PBE gives Tl6SbI3 (Fm-3m) a density of 4.92 g/cm3, a decomposition energy (negative if stable) of 331 meV atom⁻¹ and a crystal binding energy relative to isolated atoms of 1.95 eV per atom.
r2SCAN+D4 gives Br2Cl (C2) a mean atomic volume of 31.4 Å^3/atom.
PBEsol, quasi-harmonic to first order predicts that niobium beryllium boride (NbBe2B2) (I4/mmm) has an average linear thermal expansion coefficient at 300 K (PBEsol) of 7.0 10⁻⁶/K, an average linear thermal expansion coefficient from 300 to 1000 K calculated with PBEsol of 9.4 10⁻⁶/K, an average Grüneisen parameter at 300 K (PBEsol) of 1.43, a (∂P/∂T)_V at 300 K from PBEsol of 4.50 MPa/K, a coefficient of linear thermal expansion parallel to the a axis at 300 K calculated with PBEsol of 7.5 10⁻⁶/K and an axial thermal expansivity in the b direction at 300 K from DFT-PBEsol of 7.5 10⁻⁶/K.
r2SCAN+rVV10 predicts that LaSI (Pbca) has a heat of formation of -2.21 eV per atom.
r2SCAN gives SrZnOSe (P6_3mc) a maximum thickness-extensional electromechanical coupling coefficient k_t² of 1.8 %, a max. longitudinal piezoelectric d coefficient of 5.7 pC/N, a maximum longitudinal piezoelectric stress coefficient of 0.42 C m⁻², a highest longitudinal piezoelectric g coefficient of 65.3 mV m/N, a hydrostatic piezoelectric strain constant of 1.6 pC/N and an orientation-optimized shear piezoelectric coefficient of 13.0 pC/N.
r2SCAN+rVV10 gives CaSb2S4 (R-3m) a total magnetic moment per atom of 0.00 Bohr magnetons per atom.
r2SCAN gives intermetallic BaCu2 (Cmcm) a heat of formation of 0.07 eV per atom.
r2SCAN+rVV10 gives silver mercury iodide (Ag2HgI4) (P-42m) a total magnetic moment per atom of 0.00 Bohr magnetons per atom.
r2SCAN gives CuBC4N4 (P-43m) a mean atomic volume of 15.6 Å^3/atom.
Boltzmann equation in r2SCAN gives rubidium tantalum niobium oxide (Rb2TaNbO6) (Ima2) (temperature: 300) an average lattice thermal conductivity at 300 K (r2SCAN) of 1.98 W m⁻¹ K⁻¹, a minimum over directions of the lattice thermal conductivity κ_l at 300 K from r2SCAN Boltzmann transport of 1.84 W m⁻¹ K⁻¹, a lattice thermal conductivity anisotropy ratio κ_max/κ_min at 300 K (BTE, r2SCAN) of 1.14, a mean phonon Γ/ω at 300 K (r2SCAN BTE) of 6.3 % and a wave-like tunneling fraction of the lattice thermal conductivity at 300 K from the Boltzmann transport equation with r2SCAN of 32 %.
r2SCAN gives rhodium iridium oxide (RhIrO4) (P2/c) a heat of formation of -0.90 eV per atom.
r2SCAN predicts that barium gallium oxide (BaGa12O19) (P6_3mc) has a clamped-ion dielectric permittivity ε(∞) of 3.94, a lowest zone-center optical phonon frequency of 45 cm^-1, a frequency of the highest optical mode at the Γ point (LO–TO splitting included) of 753 cm^-1 and an average frequency of the IR-active modes of 212 cm^-1.